With DFT-r2SCAN, we obtain for a (101)-oriented surface of IrZr in Pnma a work function of 3.4 eV.
Calculations on MnPt₄ in P2/m with DFT-r2SCAN yield a net moment of 0.0 μB per atom.
With r2SCAN+rVV10, we obtain for As₂LiSn₂ in R3̄m a shear modulus of 19 GPa and a Young's modulus of 49 GPa.
Calculations on the (310) surface of La2CrO6 in C2/c (on: anion) with r2SCAN+U yield an adsorption energy of H on an anion of -1.32 eV.
With DFT-r2SCAN, we obtain for Ga₃IrMnRh₃ in Fd3̄m a shear modulus of 96 GPa and a Young's modulus of 251 GPa.
Calculations on ordered Mg₀.₇₅Zn₀.₂₅In₂S₄ in Pm with r2SCAN+rVV10 yield an energy of formation of -1.0 eV per atom.
Calculations on F₂O₅Zn₆ in I4̄m2 with HISS yield a computed band gap by HISS of 3.74 eV and a computed excess of the least direct gap over the band gap by HISS of 0.00 eV.
Calculations on GaO₆ScW in C2/c with DFT-r2SCAN yield a computed band gap of 3.5 eV.
With BEEF-vdW, we obtain for NaPd₇ in P6₃/mmc an energy of formation of 0.0 eV per atom.
Calculations on Ni₂ZnZr₃ in Fd3̄m with DFT-r2SCAN yield a density of 7.51 g/cm³, an energy above competing phases of 119 meV/atom, a cohesive energy of 4.93 eV/atom and a states at Fermi level of 1.07 per eV per atom.
Calculations on GaHf2TaO8 in Imm2 with DFT-r2SCAN yield a computed band gap of 3.4 eV.
With r2SCAN+rVV10, we obtain for a (010)-oriented surface of HfO₈PbTi₂ in C2/c a semilocal ionisation energy of 7.82 eV and a semilocal electron affinity of 5.29 eV.